{"formula": "an isolated pair of neutral Sc and Br atoms", "case": "lowest electronic state found, relative to the separate atoms", "xc": "scalar-relativistic LDA", "remark": "not checked against measurements", "interaction energy (0.6 Å apart) [eV]": 724.1, "interaction energy (0.7 Å apart) [eV]": 445.5, "interaction energy (0.8 Å apart) [eV]": 286.3, "interaction energy (0.9 Å apart) [eV]": 185.7, "interaction energy (1 Å apart) [eV]": 120.3, "interaction energy (1.1 Å apart) [eV]": 78.06}